Simulation summary

| compound | symmetry | system | theory | remark | result |
|---|---|---|---|---|---|
| Pb3ZrTi2O9 | Pm | +1.5% biaxial strain in the (001) plane | GGA-PBEsol | - | lattice constant a 5.872 Å; lattice constant b 4.022 Å; lattice constant c 8.847 Å; density 7.871 g/cm³; mean distance to the nearest neighbour 2.016 Å; shortest distance from Pb to its first shell of neighbours 2.395 Å |
| ordered Ba0.5Ca0.5Mg2P2 | P2/m, No. 10 | under biaxial strain of +2% in the (100) plane | r²SCAN | - | lattice constant a 7.226 Å; lattice constant b 4.381 Å; lattice constant c 7.604 Å; density 2.749 g/cm³; mean distance to the nearest neighbour 2.703 Å; shortest distance from Ba to its first shell of neighbours 3.209 Å |
| GaAlNP | Cm | -1.6% biaxial strain in the (001) plane | r²SCAN | - | lattice constant a 12.79 Å; lattice constant b 3.444 Å; lattice constant c 8.366 Å; density 3.975 g/cm³; mean distance to the nearest neighbour 2.043 Å; shortest distance from P to its first shell of neighbours 2.215 Å |
| CrSn2 | P6422, No. 181 | - | GGA-PBE | not the ground state | lattice constant a 5.372 Å; lattice constant c 7.809 Å; density 7.386 g/cm³; mean distance to the nearest neighbour 3.020 Å |